Simulation summary

* unsupported 6-cation-layer (100) slab cleaved from ferroelectric o-HfO2 (Pca21), polar axis ∥ c, surface O-to-Cl exchange (2 Cl per O) at a coverage of 1 exchanged O per 25 Å² on each face: HSE06 on r²SCAN+rVV10 geometries (remark: this method missed its lab check; the k-mesh can miss a band edge) bulk-referenced ionization potential (average of the two surfaces) 9.39 eV
* unsupported 5-cation-layer (111) slab cleaved from ferroelectric o-Hf0.5Zr0.5O2 (Pca21), polar axis c, Hf and Zr in alternate planes, at -1.5% biaxial strain, with 1 × (OH⁻ added on the positive face and H⁺ added on the negative face) per 44 Å² cell: r²SCAN+rVV10 (remark: the same calculation in HSE06 missed its lab check; sensitive to the arrangement of H; the k-mesh can miss a band edge) IP (bulk VBM, P⁺ surface) 6.95 eV, ionisation energy I from bulk Ev at the surface with negative bound charge 6.54 eV
* unsupported 5-cation-layer ZrO2 (001) slab cleaved from the centrosymmetric orthorhombic Pbcn phase, hkl relative to a 5.0 Å × 5.6 Å × 5.2 Å cell, unpassivated: r²SCAN+rVV10 (remark: not checked against measurements; the Pbcn crystal isn't quite a minimum; the k-mesh can miss a band edge) E_vac − E_VBM at the surface with the higher E_vac 7.63 eV, surface ionization potential on the side where the vacuum level lies lower 6.48 eV, electron affinity (E_vac − EC), higher-E_vac face 3.72 eV, χ (surface with lower E_vac) 2.56 eV, computed Eg (counting any surface states) 3.92 eV
* free-standing rutile (P42/mnm) TiO2(001) slab with 10 cation layers, (2×2) cell, NH-for-O substitution at a coverage of 4 per 84 Å² on each side: r²SCAN+rVV10 (remark: the same calculation in HSE06 missed its lab check; sensitive to the arrangement of H; the k-mesh can miss a band edge) bulk-referenced ionization potential (average of the two surfaces) 5.63 eV